DFT results

Calculations on NHNH adsorbed on Ru(0001) with RPBE//rev-vdW-DF2 (remark: the same calculation in rev-vdW-DF2 missed its lab check on binding energies) yield a G_ads (harmonic), 10 Pa, 200 °C of -0.32 eV, a G_ads (harmonic), 10 Pa, 300 °C of -0.06 eV and a G_ads (harmonic), 10 Pa, 400 °C of 0.20 eV.
With optB88-vdW//rev-vdW-DF2, we obtain for CO2 on the (110) surface of molybdenum (remark: the same calculation in rev-vdW-DF2 missed its lab check on binding energies) a G_ads (harmonic), 10 Pa, 200 °C of -0.36 eV, a G_ads (harmonic), 10 Pa, 300 °C of -0.11 eV and a G_ads (harmonic), 10 Pa, 400 °C of 0.14 eV.